Computed values

r²SCAN+rVV10 predicts that Bi2CoTe5 (I4/mmm) has a magnetization M of 0.00 μB/atom.
r2SCAN gives CsAgF6 (Pa-3) a magnetization M of 0.00 μB/atom.
optB86b-vdW predicts that HP-bismuth oxide (P31c) has a magnetization M of 0.00 μB/atom.
r2SCAN gives BaGa3SbO5 (Pm) a magnetization M of 0.00 μB/atom.